First-principles data

first transition state in the aqueous cleavage of the Sc-O bond of Sc(OH)2(H2O)-OSi(OH)3 (a cluster model of a silicate of Sc) by HF, 3 further explicit waters, etchant at 1 mol/L, a path on which the metal first binds the new group; at this point: Sc-F forms by B3LYP-D4/C-PCM -> Sc–O(leaving group) distance 1.953 Å, imaginary frequency magnitude 103 cm-1, internuclear distance of the nascent Sc–F bond 2.904 Å, bond angle between the attacking and departing groups 86 °